RPBE predicts that cobalt at the coincidence-lattice interface of iridium (111) with the nitrogen-terminated (111) face of TiN (one solute atom per 1.02 nm², matched at 16:13 surface cells, rotated by 13.9°, TiN strained by 0.8% and 0.8%) (remark: not checked against measurements; an idealized interface, with no sites tried inside the TiN) has a minimum segregation energy over all sites, relative to a substitutional site in bulk Ir (negative if bound) of -0.40 eV.
scalar-relativistic r2SCAN gives the B–Ti pair (neutral atoms, isolated) (lowest electronic state found, spin-unrestricted) an excess of α over β electrons at an interatomic distance of 1.4 Å of 1, an excess of α over β electrons at an interatomic distance of 1.5 Å of 1 and an excess of α over β electrons at an interatomic distance of 1.6 Å of 1.
CCSD(T)//ωB97X-D3(BJ) predicts that the breakup of a free In(OAc) molecule into atomic indium and OAc⁻ on electron capture (remark: not checked against measurements) has a thermochemical reaction threshold ΔE(0 K) of 1.20 eV.
B2GP-PLYP-D3(BJ)//ωB97X-D3(BJ) predicts that the polar dissociation of an isolated GaF₃(CO) molecule to GaF₃⁻ and CO⁺ by electron impact (remark: not checked against measurements) has a thermochemical reaction threshold ΔE(0 K) of 12.75 eV.
rev-vdW-DF2 gives ZnMe2 adsorbed on Ru(0001), with a quarter layer of O in hcp hollows (2×2) (coverage 0.99 per nm², reacted: split into ZnCH3 (on Ru) and CH3 (on Ru), 1 Zn-C bond opened) (remark: not checked against measurements; other products may be lower) an energy of reactive adsorption from the gas phase, negative for exothermic adsorption of -1.63 eV.
r2SCAN+rVV10 predicts that HF(ads) on bare α-phase Al₂O₃(0001) (coverage 0.73 per nm², reacted: split into F (on Al) and H (on O), 1 F-H bond opened) has a shortest F-Al bond length between adsorbate and surface of 1.66 angstrom and a shortest H-O bond length between adsorbate and surface of 0.97 angstrom.
r2SCAN predicts that Ca/Hf co-substituted wurtzite AlN with cation-site fractions of 16.7% Ca and 16.7% Hf ((0001) film at -2% biaxial strain, one quasi-random Al32Ca8Hf8N48 cell) (remark: not checked against measurements) has an a of 3.236 angstrom and a cell parameter c of 5.255 angstrom.
HSE06 ΔSCF on r2SCAN geometries gives a nitrogen dopant on an oxygen site paired with an oxygen vacancy defect (N_{O}–Vac_{O}) in m-hafnium dioxide (charge -1, on the O site with 4 Hf at 2.14 to 2.25 Å, atom: N with 4 Hf at 2.08 to 2.19 Å and 2 O at 2.56 to 2.68 Å, part of the defect) (remark: such values missed their lab check) a ΔEB(N 1s) relative to N_O (q = -1) of 0.05 eV.
LAK on r2SCAN geometries gives an O atom (bonded to 2 In and 2 Ga at 1.86 to 2.49 Å) in amorphous In-Ga oxide (In:Ga = 2:1) (defect-free, quenched sample 1) (remark: such values missed their lab check; a learned potential made the glass; the sign means little, as η is near 1) an oxygen-17 quadrupolar coupling C_Q of -3.75 MHz.
scalar-relativistic PBE0 gives the S–Ti pair (neutral atoms, isolated) (lowest electronic state found, classical scattering by the repulsive part of the potential, by centre-of-mass energy) (remark: not checked against measurements) a cross section for momentum transfer at an energy of 100 eV of 3.19 Å², a cross section for momentum transfer at an energy of 300 eV of 1.90 Å², a cross section for momentum transfer at an energy of 1000 eV of 0.884 Å² and a cross section for momentum transfer at an energy of 3000 eV of 0.391 Å².
DD-PBE0 predicts that a water interstitial (H2O or 2 OH) in amorphous In-Ga-Zn oxide of atomic ratio In:Ga:Zn = 2:1:1 (at a site beside a void where it rests at charge 0 as two hydroxyls, with O bonded to Ga at 1.99 Å, In at 2.17 Å, In at 2.49 Å, and O bonded to In at 2.04 Å, In at 2.15 Å) (remark: a learned potential made the glass; not checked against measurements, and a related check on crystals missed; one site in one model) has an energy change on splitting the molecule into two hydroxyl groups of -0.61 eV.
r2SCAN predicts that Ca/Hf co-substituted wurtzite AlN with cation-site fractions of 8.33% Ca and 8.33% Hf ((0001) film at +1% biaxial strain, one quasi-random Al40Ca4Hf4N48 cell, single domain) (remark: the same calculation in r2SCAN+rVV10 missed its lab check) has a piezoelectric modulus d33,f of a laterally clamped film along the surface normal of 7.17 pm/V.
LAK ΔSCF on r2SCAN geometries gives an added O atom (bonded to 3 Al at 1.75 to 1.91 Å; 3.5 Å into the amorphous Al2O3 from the electrode's outer plane) at interstitial O (3.5 Å into the amorphous Al2O3 from the electrode's outer plane) in a stack of Mo(110)/amorphous Al₂O₃/Mo(110) with an excess of 6.2 O atoms nm⁻² (remark: atoms' shifts narrowly missed their lab check; one small model of the interface; the stack has a lower, rebuilt form; includes a wider rearrangement of the stack; the shift's zero is unsure by a few tenths of an eV) an O 1s XPS chemical shift from the mean binding energy 3–5.5 Å from the metal electrode in defect-free amorphous Al₂O₃ of -0.29 eV.
ωB97X-D3(BJ) predicts that an intermediate of the gas-phase ligand exchange Nb((CH3)3CN)(N(CH3)2)3 + SiH2Cl2 → Nb((CH3)3CN)(N(CH3)2)2Cl + SiH2ClN(CH3)2 (singlet, with both the old and the new bonds, off the path) has a relative entropy at 298 K and 1 bar (vs. separated reactants) of -196.1 J/(mol K) and a Hirshfeld charge of the first reactant fragment of 0.24 e.
rev-vdW-DF2 gives PO adsorbed on the Si-terminated NbSi₂(101̄2) surface (remark: some starts fell apart, so it may be short-lived) a minimum adsorbate–surface O–Si distance of 1.75 angstrom, a minimum adsorbate–surface O–Nb distance of 2.25 angstrom, a minimum adsorbate–surface P–Si distance of 2.27 angstrom, a minimum adsorbate–surface P–Nb distance of 2.67 angstrom and an oxygen–phosphorus bond length in the adsorbate of 1.79 angstrom.
rev-vdW-DF2//r2SCAN+rVV10 gives the reaction [C6H4N3]* + Ru(EtCp)2 → EtCp* + [C6H4N3]Ru(EtCp) (Ru(EtCp)2 = bis(ethylcyclopentadienyl)ruthenium) at a full inhibitor layer of benzotriazole (bound by benzotriazole + OH* → C6H4N3* + H2O; 2.1 per nm²), less one molecule per cell, on amorphous SiO2 with 4.1 OH per nm² (1.45 nm² cell) (remark: not checked against measurements; from a constrained structure, not a true saddle; one patch of a glass that a learned potential made; the reference layer relaxed to a lower form; the slab has a lower form) an apparent activation energy relative to the separated reactants of 1.80 eV and an ETS − EIS, with the adsorbed state as initial state (IS) of 2.60 eV.
PBE0-D3(BJ)//ωB97X-D3(BJ) gives the gas-phase bond fission of RhH₂Cl yielding RhH₂ + Cl (remark: not checked against measurements; a species has a lower, rearranged form) an energy required to break the bond at T = 0 K of 3.09 eV.
r2SCAN-D4//ωB97X-D3(BJ) predicts that gaseous Cu(OH)(Me-amd)⁺ (triplet, cation of: (N,N'-dimethylacetamidinato)(hydroxo)copper) (remark: the singlet is spin-contaminated, so the true gap is probably about twice this; a ground state's spin is unsure) has a ΔE(triplet → singlet) excluding zero-point energy of 0.11 eV.
r2SCAN ΔSCF on r2SCAN+rVV10 geometries predicts that a C atom (in C9H15Pt; bonded to H, 2 C and Pt; one of 3 alike) of the adsorbed product of the step Pt(MeCp)Me3 → C9H15Pt* + H* (Pt(MeCp)Me3 dissociates at a C-H bond of the ring's methyl) on Ir(111) slab with a p(2×2) array of O adatoms in threefold fcc positions (¼ monolayer) (coverage 0.98 per nm²) (remark: not checked against measurements; the product may have lower forms) has a core-level C 1s binding-energy shift (relative to C bonded to H, 2 C and Pt in gaseous Pt(MeCp)Me3, 1.43, 1.43 and 2.33 Å from its heavy neighbours, after adding the adsorbate-free surface's work function) of 0.29 eV, an initial-state part of the C 1s shift (relative to C bonded to H, 2 C and Pt in gaseous Pt(MeCp)Me3, 1.43, 1.43 and 2.33 Å from its heavy neighbours, after adding the adsorbate-free surface's work function) of 2.07 eV and a final-state (screening) part of the C 1s shift (relative to C bonded to H, 2 C and Pt in gaseous Pt(MeCp)Me3, 1.43, 1.43 and 2.33 Å from its heavy neighbours, after adding the adsorbate-free surface's work function) of -1.78 eV.
r2SCAN gives Zn/Mo co-substituted wurtzite GaN with cation-site fractions of 6.25% Zn and 2.08% Mo (stress-free, one quasi-random Ga44Zn3MoN48 cell, single domain) (remark: the same calculation in r2SCAN+rVV10 missed its lab check) a d33 of 2.6 pm/V, a d31 of -1.4 pm/V, a d15 of -2.8 pm/V and an effective d33,f of a film clamped by its substrate, along c of 1.89 pm/V.
transition-state theory on PBE0-D3(BJ) gives the gas-phase reaction BiH2(OEt) → BiH3 + MeCHO (remark: not checked against measurements) a decadic logarithm of k∞ in s⁻¹ at a temperature of 200 °C of -8.0, a decadic logarithm of k∞ in s⁻¹ at a temperature of 300 °C of -4.2 and a decadic logarithm of k∞ in s⁻¹ at a temperature of 400 °C of -1.6.
HSE06 gives interstitial O in amorphous In-Zn oxide (In:Zn = 1:1) (at a site where it rests at charge 0 as a peroxide ion, with O bonded to Zn at 1.94 Å, In at 2.22 Å, Zn at 2.38 Å, and O bonded to Zn at 1.95 Å, In at 2.28 Å, Zn at 2.47 Å) (remark: a learned potential made the glass; not checked against measurements, and a related check on crystals missed; the RPA puts such levels lower in energy; one site in one model) a (0/-2) level's depth below the conduction band minimum of 0.50 eV.
r2SCAN+rVV10 gives a surface N atom (bonded to 3 Si, and to Zn of the adsorbate; 1.7 Å below the adsorbate-free surface's top heavy atom) beside reacted ZnEt2 (split into C2H5Zn (on N and Si) and C2H5 (on Si)) on bare (0001) face of beta-Si₃N₄ (coverage 0.67 per nm²) (remark: the surface is metastable, as it has a lower form; other products may be lower) a shortest N–Si bond length of 1.75 angstrom, a largest bond length d(N–Si) of 1.76 angstrom and a surface–adsorbate N–Zn bond length of 2.27 angstrom.
DD-r2SCAN gives a molybdenum interstitial (Moᵢ) in wurtzite gallium mononitride (net spin 3 μB at charge +3 and 2 μB at charge +2) (remark: such barriers missed their lab check, and real ones can be far lower) an Eb (Marcus), electron capture, q = +3 of 0.42 eV, a ΔEb for hole capture, q = +2 (classical, from potential energy curves along the configuration coordinate) of 0.45 eV and a ΔEb for h⁺ capture (Marcus), initial charge state +2 of 0.39 eV.
RPBE//r2SCAN+rVV10 gives the reaction 1/2 Cl2(g) → Cl(surface) on initially bare Cu(100), after adsorbing 11.8 Cl per nm² (1.01 nm² cell) (remark: r2SCAN+rVV10 missed its lab check; a rebuilt layer, which a real surface needn't reach) an average ΔE of reaction over the coverage range from zero to the present coverage of -1.22 eV and an average ΔE of reaction over the coverage range from 7.9 per nm² to the present coverage of -0.59 eV.
ωB97M-V//ωB97X-D3(BJ) gives gaseous IrOCl2⁻ (triplet, anion of: dichlorooxoiridium) (remark: the singlet is spin-contaminated, so the true gap is probably about twice this) a ΔE(triplet → singlet) excluding zero-point energy of 0.22 eV.
ωB97M-V/SMD//B3LYP-D4 gives the aqueous cleavage of the Ge-O bond of GeCl3-OGeH3 (a cluster model of GeO2) by F⁻ (3 further explicit waters, etchant at 1 mol/L, associative path) (remark: this method missed its lab check) a Gibbs free energy of association of the separated reactants into the reactant complex at 25 °C of 41.5 kJ mol⁻¹, a free energy of intermediate 1 (adduct) at 25 °C with respect to the separated reactants of -7.8 kJ mol⁻¹, a G(TS2) − ΣG(isolated reactants) for the Ge–O bond-forming step at 25 °C of 7.3 kJ mol⁻¹, a ΔG(IM2) relative to isolated reactants (adduct, T = 25 °C) of -5.6 kJ mol⁻¹, a TS3 Gibbs energy vs. free reactants (3 H transfers, 25 °C) of 16.8 kJ mol⁻¹ and an Int3 adduct free energy vs. free reactants (25 °C) of -10.8 kJ mol⁻¹.
HISS predicts that osmium on a lattice site (Os_{Ge}) in diamond-cubic germanium [Fd3̄m] (net spin 0 μB at charge 0 and 1 μB at charge -1) (remark: such values missed their lab check) has a vertical defect-to-conduction-band transition energy, initial charge -1 of 0.27 eV, a vertical emission energy for radiative capture of a hole by the defect in charge state -1 of 0.79 eV and a vertical photoionisation energy for hole release from charge state 0 of 1.04 eV.
B2GP-PLYP-D3(BJ)//ωB97X-D3(BJ) gives the gas-phase dissociation VO(OMe)3 → VO(OMe)2 + OCH3 (remark: not checked against measurements) an energy required to break the bond at T = 0 K of 4.09 eV.
ωB97M-V/SMD//B3LYP-D4 with no outer waters predicts that aqueous [Pb(C3H4N2)(OH)(H2O)2]⁺ (seesaw, singlet, ligand bound by 1 ring N, protonated at ring N; ligand, in any protonation state: imidazole) has a Pb–N(ring) Wiberg bond index of 0.37, a Wiberg index W_Pb–OH of 0.58 and a Wiberg bond order between Pb and coordinated water of 0.19.
PBEsol gives the band of the bend of SiH bonded to three Si (4 modes per cell) at the reacting site after the step Si-H* + RuCp2 → Si-Ru(C5H5)* + CpH on H-passivated Si(100)-2×1 surface made up of H–Si–Si–H dimers (1.2 nm² cell) (remark: not checked against measurements; the product may have lower forms) an IR intensity per cell with the field normal to the surface of 0.6 km/mol.
transition-state theory with Eckart tunneling on r2SCAN-D4//ωB97X-D3(BJ) gives the gas-phase reaction H2O + cyclo[NHSiH2NHSiH2] → NH2SiH2NHSiH2OH (second reactant: a molecular model of a silazane ring of two Si; surface modeled: silicon nitride) (remark: not checked against measurements; a structure keeps a stray imaginary mode) a log₁₀[k∞(100 °C)/(cm³ molec⁻¹ s⁻¹)] of -19.8, a log₁₀[k∞(200 °C)/(cm³ molec⁻¹ s⁻¹)] of -18.5, a log₁₀[k∞(300 °C)/(cm³ molec⁻¹ s⁻¹)] of -17.6 and a log₁₀[k∞(400 °C)/(cm³ molec⁻¹ s⁻¹)] of -16.9.